Simulation summary

Formula & Space group & Method & Density of states within about 0.2 eV of the Fermi level [states/eV per atom] \\
\hline
Ge$_{2}$Sn$_{3}$C$_{3}$ & Pm & TASK & 0.030 \\
Ba$_{2}$Pd$_{4}$Sn$_{3}$Bi & P$\bar{4}$m2 & MS1 & 0.548 \\